First-principles data

At the r2SCAN+U level, the copper nickel fluoride CuNiF6 [R-3] shows a phonon free energy F_ph(50 K) of 57 meV per atom, a phonon free energy F_ph(100 K) of 56 meV per atom, a phonon free energy F_ph(200 K) of 46 meV per atom, a phonon free energy F_ph(298 K) of 29 meV per atom, a phonon free energy F_ph(600 K) of -63 meV per atom and a phonon free energy F_ph(1000 K) of -241 meV per atom.

According to r2SCAN+rVV10, Sb3AsS6 [P21/m] has a phonon free energy F_ph(50 K) of 30 meV per atom, a phonon free energy F_ph(100 K) of 25 meV per atom, a phonon free energy F_ph(200 K) of 4 meV per atom, a phonon free energy F_ph(298 K) of -28 meV per atom, a phonon free energy F_ph(600 K) of -170 meV per atom and a phonon free energy F_ph(1000 K) of -417 meV per atom.

According to r2SCAN+U, the calcium manganese tin oxide CaMn2SnO6 [R3] has a phonon free energy F_ph(50 K) of 65 meV per atom, a phonon free energy F_ph(100 K) of 64 meV per atom, a phonon free energy F_ph(200 K) of 56 meV per atom, a phonon free energy F_ph(298 K) of 41 meV per atom, a phonon free energy F_ph(600 K) of -42 meV per atom and a phonon free energy F_ph(1000 K) of -207 meV per atom.

According to r2SCAN+U, manganese fluorosilicate (MnSiF6) [R-3] has a phonon free energy F_ph(50 K) of 67 meV per atom, a phonon free energy F_ph(100 K) of 65 meV per atom, a phonon free energy F_ph(200 K) of 55 meV per atom, a phonon free energy F_ph(298 K) of 38 meV per atom, a phonon free energy F_ph(600 K) of -51 meV per atom and a phonon free energy F_ph(1000 K) of -224 meV per atom.

According to r2SCAN+rVV10, Ba6Te3Se2S [C2/m] has a phonon free energy F_ph(50 K) of 16 meV per atom, a phonon free energy F_ph(100 K) of 8 meV per atom, a phonon free energy F_ph(200 K) of -22 meV per atom, a phonon free energy F_ph(298 K) of -65 meV per atom, a phonon free energy F_ph(600 K) of -241 meV per atom and a phonon free energy F_ph(1000 K) of -534 meV per atom.

At the r²SCAN level, the copper beryllium tin selenide Cu2BeSnSe4 [I-4] shows a phonon free energy F_ph(50 K) of 33 meV per atom, a phonon free energy F_ph(100 K) of 28 meV per atom, a phonon free energy F_ph(200 K) of 8 meV per atom, a phonon free energy F_ph(298 K) of -23 meV per atom, a phonon free energy F_ph(600 K) of -160 meV per atom and a phonon free energy F_ph(1000 K) of -401 meV per atom.

At the r2SCAN+rVV10 level, Cd2Sn2Sb3P [C2] shows a phonon free energy F_ph(50 K) of 23 meV per atom, a phonon free energy F_ph(100 K) of 16 meV per atom, a phonon free energy F_ph(200 K) of -11 meV per atom, a phonon free energy F_ph(298 K) of -49 meV per atom, a phonon free energy F_ph(600 K) of -209 meV per atom and a phonon free energy F_ph(1000 K) of -482 meV per atom.

According to r2SCAN+U, the nickel palladium fluoride Ni2PdF8 [C2/m] has a phonon free energy F_ph(50 K) of 56 meV per atom, a phonon free energy F_ph(100 K) of 54 meV per atom, a phonon free energy F_ph(200 K) of 44 meV per atom, a phonon free energy F_ph(298 K) of 25 meV per atom, a phonon free energy F_ph(600 K) of -70 meV per atom and a phonon free energy F_ph(1000 K) of -254 meV per atom.